Calculated properties

According to optB88-vdW//r2SCAN+rVV10, the reaction aniline → NHPh* + H* (by N-H scission, opening one of the surface's Si-O bonds) on NH$_2$-functionalized α-cristobalite SiO$_2$(101) (4.9 groups nm⁻²) (in-plane cell area 1.63 nm²) (remark: not checked against measurements; the slab has a lower form; the surface is metastable, as it has a lower form) has a reaction energy (from the separated reactants to the adsorbed products) of 0.70 eV. According to optB88-vdW//rev-vdW-DF2, CH$_2$CH* → CH$_2$* + CH* on Mo(321) (remark: not checked against measurements) has a reaction energy (each species adsorbed separately) of -0.11 eV.